Calculated properties

We ran DFT-HSE06 on CdH2Cl2 [C2/m] and found that its theoretical minimum direct band gap is 5.51 eV and its theoretical band gap in the presence of spin-orbit coupling is 5.49 eV.

We ran DFT-HSE06 on CaHf2TeO8 [Cmmm] and found that its theoretical minimum direct band gap is 4.40 eV, its theoretical band gap in the presence of spin-orbit coupling is 4.07 eV and its theoretical minimum direct band gap with spin-orbit coupling is 4.41 eV.

We ran DFT-HSE06 on PdTeO3 [C2/m] and found that its theoretical minimum direct band gap is 1.76 eV, its theoretical band gap in the presence of spin-orbit coupling is 1.76 eV and its theoretical minimum direct band gap with spin-orbit coupling is 1.76 eV.

We ran DFT-HSE06 on PdCs4Ge2O7 [P-1] and found that its theoretical minimum direct band gap is 4.07 eV and its theoretical band gap in the presence of spin-orbit coupling is 3.94 eV.